DFT results

Calculations on V4C3N (Pm-3m) with r2SCAN yield a max. atomic moment of 0.61 Bohr magnetons, a saturation magnetization of 0.00 T, an abs(P(E_F)) of 0.00 % and a min(E_non-FM) − E_FM of -20 meV per magnetic atom.
Calculations on V7(BO3)8 (R-3) with r2SCAN+U yield a max. atomic moment of 1.59 Bohr magnetons, a saturation magnetization of 0.36 T and a min(E_non-FM) − E_FM of 3 meV per magnetic atom.
With r2SCAN, we obtain for Fe3CrN4 (P-4m2) a max. atomic moment of 3.16 Bohr magnetons, a saturation magnetization of 0.26 T, an abs(P(E_F)) of 68 % and a min(E_non-FM) − E_FM of -234 meV per magnetic atom.
With r2SCAN, we obtain for CeFeGe2 (Immm) a max. atomic moment of 2.17 Bohr magnetons, a saturation magnetization of 0.00 T and an abs(P(E_F)) of 0.00 %.